First-principles data

La2Cu2GeSn (P-6m2), neutral La vacancy, 24-atom cell, from the pure elements / r2SCAN+SOC (remark: doubtful: it includes the strain energy of another functional's geometry) / formation energy 4.37 eV
MgNSc2 (P6_3/mmc), (10-10) surface plane, t_film = 5.5 Å / DFT-HSE06 / work function 3.11 eV